{"compound": "cesium trifluoromethoxide", "space_group": "P2_1/c", "system": "V_F^{0} defect (4-fold site), 24 atoms/cell", "method": "DFT-r2SCAN", "total magnetization of the cell [μ_B]": 1, "largest atomic spin magnetic moment [μ_B]": 0.216}
{"compound": "ScPS4", "system": "Pb substituting for Sc in a sheet, 1 in 6", "method": "DFT-r2SCAN", "total magnetization of the cell [μ_B]": 1, "largest atomic spin magnetic moment [μ_B]": 0.128}
{"compound": "GeHfO3", "space_group": "R3m", "system": "Al_Ge defect, substituted fraction x = 1/7", "method": "r²SCAN+D3(BJ)-ATM", "total magnetization of the cell [μ_B]": 1, "largest atomic spin magnetic moment [μ_B]": 0.144}
{"compound": "davemaoite (calcium metasilicate)", "space_group": "Pm-3m", "system": "Rh_Si defect, substituted fraction x = 1/8", "method": "BLYP", "total magnetization of the cell [μ_B]": 0.999, "largest atomic spin magnetic moment [μ_B]": 0.457}
{"compound": "strontium orthostannate", "space_group": "Cmce", "system": "Na_Sr defect, substituted fraction x = 1/8", "method": "DFT-PBEsol", "total magnetization of the cell [μ_B]": 1, "largest atomic spin magnetic moment [μ_B]": 0.172}
{"compound": "orthorhombic MgSiN2", "space_group": "Pna21", "system": "Sb substituting for Mg, 12.5% Sb", "method": "DFT-PBEsol", "total magnetization of the cell [μ_B]": 1, "largest atomic spin magnetic moment [μ_B]": 0.193}
{"compound": "SrFeO6I", "space_group": "P312", "system": "I_i^{0} defect, 27 atoms/cell", "method": "revTPSS", "remark": "not the ground state", "total magnetization of the cell [μ_B]": 10, "largest atomic spin magnetic moment [μ_B]": 3.798}
{"compound": "Ba2TiSnO6", "space_group": "Pmm2", "system": "P_O defect (site 1 of 5), substituted fraction x = 1/24", "method": "r²SCAN+rVV10", "total magnetization of the cell [μ_B]": 1, "largest atomic spin magnetic moment [μ_B]": 0.447}
{"compound": "YAlGe2O7", "space_group": "C2", "system": "neutral Ge vacancy, 33-atom cell", "method": "DFT-r2SCAN", "total magnetization of the cell [μ_B]": 4, "largest atomic spin magnetic moment [μ_B]": 1.317}
{"compound": "W2MoVTe8", "space_group": "P3m1", "system": "Bi_Te defect (site 3 of 8), substituted fraction x = 1/24", "method": "r²SCAN+rVV10", "total magnetization of the cell [μ_B]": 4, "largest atomic spin magnetic moment [μ_B]": 1.548}
{"compound": "K3ScCl6", "space_group": "R-3", "system": "Pb_Sc defect, substituted fraction x = 1/4", "method": "r²SCAN+rVV10", "total magnetization of the cell [μ_B]": 1, "largest atomic spin magnetic moment [μ_B]": 0.226}
{"compound": "CdZn5SSe5", "space_group": "Cm", "system": "V_Zn^{0} defect (site 2 of 5), 36 atoms/cell", "method": "DFT-PBEsol", "remark": "doubtful", "total magnetization of the cell [μ_B]": 0.244, "largest atomic spin magnetic moment [μ_B]": 0.043}
{"compound": "Cs2GeBr6", "space_group": "Fm-3m", "system": "Br_Ge^{0} defect, 36 atoms/cell", "method": "r²SCAN+rVV10", "total magnetization of the cell [μ_B]": 1, "largest atomic spin magnetic moment [μ_B]": 0.338}
{"compound": "Zn3AsBr2I", "space_group": "Pm", "system": "neutral Zn vacancy (next to 1 As and 3 Br), 28-atom cell", "method": "DFT-PBEsol", "remark": "doubtful: the moment doesn't fit the electron count, so bands are partly filled on this k-mesh", "total magnetization of the cell [μ_B]": 1.345, "largest atomic spin magnetic moment [μ_B]": 0.440}
{"compound": "ilmenite-type magnesium metagermanate", "system": "Zn_Ge defect, substituted fraction x = 1/8", "method": "TASK", "total magnetization of the cell [μ_B]": 1.995, "largest atomic spin magnetic moment [μ_B]": 0.235}
{"compound": "chalcopyrite magnesium silicon phosphide", "system": "Ir_Si defect, substituted fraction x = 1/10", "method": "GAM", "total magnetization of the cell [μ_B]": 0.998, "largest atomic spin magnetic moment [μ_B]": 0.343}